Crystal  System  Functional  Remark  ⁶⁷Zn C_Q [MHz]
a-InGaZnO₄ cooled at a rate of 270 × 10¹² K/s  Zn atom (bonded to 5 O at 1.97 to 2.12 Å), pristine, quenched model 6  HSE06 on r2SCAN geometries  such values missed their lab check; a learned potential made the glass; the sign means little, as η is near 1  -6.3